Calculated properties

(10-14) CoCl2 with one additional CoCl2 unit, reaction Co* + NH3(g) → Co(NH3)* at the added Co atom (originally bonded to 4 Cl), 1.49 nm² cell; r2SCAN+rVV10 (remark: not checked against measurements); energy change on ligand uptake -1.73 eV
Cu(111) (clean surface), Co atom (in C11H10Co2O5; bonded to 4 C, and to 3 Cu of the surface) of the adsorbed product of the step CCTBA → CO* + C11H10Co2O5* (CCTBA dissociates at its Co-C bond), coverage 1.14 per nm²; r2SCAN ΔSCF on r2SCAN+rVV10 geometries (remark: its lab check passed, but had no case like this; its calibration, in a metal, may not carry over; the product may have lower forms; less sure for a transition metal in a compound); BE(Co 2p3/2) relative to the Fermi edge with single-line experimental calibration 779.29 eV
HfSiO4 (space group I41/amd), Y on Hf's site, charge 0, spin 1/2, about C1 symmetry, nucleus: O with 1 Si at 1.66 Å and 2 Hf at 2.20 to 2.28 Å, 2.31 Å from the atom with the most spin; PBEsol on HSE06 geometries (remark: the defect's images may have set the spin's place); ¹⁷O hyperfine coupling (Axx + Ayy + Azz)/3 -29.4 MHz; electron–nuclear dipolar coupling constant T for ¹⁷O (A∥ = A_iso + 2T) -44.8 MHz; ¹⁷O quadrupole coupling constant 3.25 MHz; spin-up minus spin-down electron count in the atom's Voronoi cell 0.283 electrons
the gas-phase protolysis SiH3N(CH3)2 + CH3CH2OH → SiH3OCH2CH3 + HN(CH3)2; transition-state theory with Eckart tunneling on PW6B95-D3(BJ)//ωB97X-D3(BJ) (remark: the same calculation in ωB97M-V missed its lab check on rates); log10 of the high-pressure-limit rate constant (cm³ molecule⁻¹ s⁻¹) at 100 °C -23.2; log10 of the high-pressure-limit rate constant (cm³ molecule⁻¹ s⁻¹) at 200 °C -21.6; log10 of the high-pressure-limit rate constant (cm³ molecule⁻¹ s⁻¹) at 300 °C -20.6; log10 of the high-pressure-limit rate constant (cm³ molecule⁻¹ s⁻¹) at 400 °C -19.8
Ir(111), with a quarter layer of O in fcc hollows (2×2), surface Ir atom (bonded to 9 Ir, and to O of the adsorbate; 1.2 Å below the adsorbate-free surface's top heavy atom; one of 3 alike) beside intact adsorbed Ti(OMe)4, coverage 0.98 per nm²; RPBE ΔSCF on r2SCAN+rVV10 geometries (remark: its lab check passed, but had no case like this; a bond of the surface opens); BE(Ir 4f7/2) relative to the Fermi edge with single-line experimental calibration 60.76 eV; Ir 4f7/2 CLS relative to the substrate component -0.05 eV
HfZrO4 (space group Pc), Sc on Hf's site next to Sr on Hf's site, polar orthorhombic phase, Hf and Zr in alternate (001) planes, charge 0, spin 1/2, about C1 symmetry, nucleus: Zr with 7 O at 2.01 to 2.29 Å, 4.04 Å from the atom with the most spin; PBEsol on HSE06 geometries (remark: a lower, rearranged state exists; the isotropic part lacks core polarization); ⁹¹Zr anisotropic hyperfine coupling constant b (A∥ = a + 2b) -6.05 MHz
isolated Pd adatom on the bare InP(110) surface, including any reaction with the surface; rev-vdW-DF2 (remark: the same calculation in r2SCAN+rVV10 missed its lab check; an atom lies within the surface; it reacts with the surface, and a lower structure may well be missing); energy gain on adsorption of an isolated atom, E(slab) + E(free atom) − E(adatom/slab) 3.49 eV
amorphous multicomponent oxide with In, Ga and Zn cations in a mole ratio of 3:2:1, Zn atom (neighbours O at 1.93, 1.96 and 1.99 Å; H at 1.63 Å; nearest metal In at 3.12 Å; 1.63 Å from the defect) at an O vacancy holding two H (charge +2; as one H on metal and a hydroxyl; the missing O was bonded to 1 In, 1 Ga and 1 Zn; nearest metals Zn at 1.9 Å, Ga at 1.9 Å, In at 2.3 Å, Ga at 3.3 Å and In at 3.7 Å); LAK ΔSCF on r2SCAN geometries (remark: not checked against measurements; a learned potential made the glass; without the cell's charged background, about 0.2 eV higher per unit of positive charge); Zn 2p core-level binding energy shift relative to the Zn average in the defect-free film 0.57 eV